DFT results

interface between W2B and ZnO (0001)
functional: r2SCAN with HSE06 band edges
remark: this method failed its lab check
electron Schottky barrier: -0.94 eV
hole Schottky barrier: 3.44 eV

I4/mcm W2B(101) on F-43m ZnS(110)
functional: r2SCAN+rVV10
minimum interfacial distance: 2.10 angstrom
interfacial dipole: -0.10 eV

1L-SnSe2 on a Cu3Au (111) electrode
functional: r2SCAN+rVV10
Wad (unrelaxed): 1.342 J m⁻²
out-of-plane spacing between the 2D layer and the electrode: 2.213 angstrom
contact work function: 5.176 eV
ΔE_vac on adding the sheet: -0.195 eV

amorphous SiO2/largely crystalline HfO2 stack with an Ta–Pr oxide layer, 75% Ta and 25% Pr
functional: r²SCAN
remark: a learned potential made the glass
shift in threshold voltage: -0.260 V
increase in stack thickness: 3.179 angstrom
excess energy per cation over the crystalline oxide: -0.070 eV

PtAl (111) on an AlB2-type YSi2 (11-20) substrate
functional: r2SCAN+rVV10
work of separation: 3.13 J m⁻²
minimum interfacial distance: 2.32 angstrom
contact potential difference V_CPD: 0.87 eV

crystalline Ru3W gate electrode on a-Al2O3, interfacial oxygen 7 nm⁻²
functional: r2SCAN with HSE06 band edges
remark: a learned potential made the glass; doubtful
hole Schottky barrier: 2.954 eV

V3Sb (100) on a Mo5Si3 (100) substrate
functional: r2SCAN+rVV10
work of separation: 4.21 J m⁻²
minimum interfacial distance: 2.34 angstrom
contact potential difference V_CPD: -0.90 eV

interface between Ti2N and GaSb (100)
functional: r²SCAN
interfacial energy: 1.56 J m⁻²